First-principles data

Crystal & Symmetry & System & Method & Result \\
\hline
Ta8 W1 & I4/mmm & - & PET-MAD-S 1.6 (machine-learned potential) & volume 17.8 Å³/atom \\
Ag2 S3 Se1 Sn1 Sr1 & P1 & [010] axis strained by +1.5%, remaining dimensions unchanged & PBEsol & energy relative to the unstrained cell 0.855 meV/atom; uniaxial stress, positive in tension 0.832 GPa \\
Co4 Pd1 Pt3 & P4mm & non-spin-polarized & PBEsol+SOC & density of states within about 0.2 eV of the Fermi level 2.314 states/eV per atom \\
HfRuRhIn & P-43m & +3% biaxial strain in the (111) plane, other dimensions held & HSE06 & theoretical band gap 0.00 eV \\
C3 N3 Ta4 V2 & P3m1 & using the V$_{2}$W$_{4}$C$_{3}$N$_{3}$ cell parameters & r²SCAN+rVV10 & density of states within about 0.4 eV of the Fermi level 0.526 states/eV per atom \\
NaAlS2 & P-3m1 & - & DD-r²SCANH & theoretical band gap 4.36 eV \\
F1 Mn1 N1 & Pmn2$_{1}$ & pressurized to 4 GPa & r2SCAN & longest distance from N to its first shell of neighbours 1.824 Å; change in volume -2.463 % \\
Co1 Fe6 Ni1 & P$\bar{6}$m2 & - & MACE-MPA-0 (machine-learned potential) & formation energy 0.10 eV/atom \\